Nb_Al in InAlP2 in P-4m2 was studied in G0W0 from r2SCAN + r2SCAN relaxation energies (remark: less sure for a partly filled d or f shell; not converged with the cell's size; not checked against measurements), where its ε(2+/1+) − Ev equals 0.48 eV.
Within PBEsol on HSE06 geometries, the (Sr_Hf + N_O) complex in HfZrO4 in Pc (polar orthorhombic phase, Hf and Zr in alternate (001) planes, charge +2, spin 1/2, on the O site with 2 Hf and 1 Zr at a mean 2.11 Å, about C1 symmetry, nucleus: Zr with 6 O at 1.99 to 2.48 Å and 1 N at 2.23 Å, 2.23 Å from the atom with the most spin) (remark: the isotropic part is numerically unsure by about 3 MHz; the isotropic part lacks core polarization) is found to have a ⁹¹Zr Fermi contact term A_iso of -17.8 MHz.
The (V_N + C_N) complex in sinoite (Si2N2O) (defect charge of +2) was studied in r2SCAN, where its Bader charge of one Si atom 1.4 Å from the defect center equals 2.82 e, its Bader charge on a single Si atom at 2.4 Å from the defect centre, the lower of 2 distinct values there equals 2.98 e, its Bader charge of one Si atom 2.4 Å from the defect center (higher value of the 2 types at that distance) equals 3.08 e, its Bader charge of one O atom 2.5 Å from the defect center equals -1.63 e, its N Bader charge (mean of 2 atoms, 2.6 Å from defect centre) equals -2.30 e and its Bader charge of one Si atom 2.8 Å from the defect center equals 3.07 e.
The reaction CH3* → CH2* + H* (decomposition of an adsorbed fragment; the group's H moves to a surface Ge atom that is three or more bonds from its site) at the two atoms of one dimer (Ge-CH3 and Ge-H) on Ge(001)-(2×1), bare except at the reaction site (2.56 nm² supercell) was studied in rev-vdW-DF2//r2SCAN+rVV10 (remark: r2SCAN+rVV10 missed its lab check on barriers; a lower path may exist; may be too high, as neighbouring dimers tilt alike at a saddle; other bonds change too), where its energy barrier of the reverse step equals 1.82 eV.
Within PW6B95-D3(BJ)//ωB97X-D3(BJ), the ligand swap between Si(CH3)3(N(CH3)2) and GeH4 in the gas phase, forming SiH(CH3)3 + GeH3N(CH3)2 (remark: not checked against measurements) is found to have a reaction enthalpy ΔHr (298 K) of 57.2 kJ/mol.
I_As in cubic BAs in F-43m was studied in r2SCAN with HSE06 band edges, where its most positive stable charge equals 2 e and its lowest stable defect charge state equals 0.00 e.
Within PBEsol, Ir-site Cl at the coincidence interface of IrAl(110) on O-terminated α-quartz SiO2(0001) (areal solute density 1/1.27 nm⁻², commensurate 10:6 surface cells, θ = 0°, ε(SiO2) = 1.4%, -0.6%) (remark: the same calculation in r2SCAN missed its lab check; an idealized interface, with no sites tried inside the SiO2; the partner has distorted; the fracture surfaces are metastable; a lower, rearranged form isn't counted; the conductor would break within itself first; the bare oxygen-rich face may have a lower form) is found to have a Rice-Wang embrittlement energy per solute atom, signed negative for embrittlers and positive for cohesion enhancers, solute ending up on the IrAl fracture surface of -2.15 eV.
Within r2SCAN+rVV10, a surface Mo atom (bonded to 2 H and 10 Mo; level with the adsorbate-free surface's top heavy atom) beside reacted SiH3 (split into SiH (on Mo) and 2 × H (on Mo)) on clean Mo(110) surface (adsorbed at an areal density of 0.89/nm²) (remark: other products may be lower) is found to have a shortest Mo–H bond of 1.94 angstrom, a maximum bond distance r_max(Mo–H) of 2.04 angstrom, a smallest bonded Mo–Mo distance of 2.67 angstrom and a longest Mo–Mo bond of 3.17 angstrom.